Computed values

Compound & Space group & Theory & Shear modulus (Hill average) [GPa] & Young's modulus (Hill average) [GPa] & Poisson's ratio (Hill average) & Longitudinal speed of sound in a polycrystal [km/s] & Transverse speed of sound in a polycrystal [km/s] & Elastic Debye temperature [K] \\
\hline
MgO4Ru & Pnc2 & SevenNet-0 (machine-learned potential) & 48.40 & 125.8 & 0.300 & 5.973 & 3.195 & 476.9 \\
BeCd2MgS4 & Pm & SevenNet-0 (machine-learned potential) & 20.05 & 53.84 & 0.343 & 4.812 & 2.355 & 280.3 \\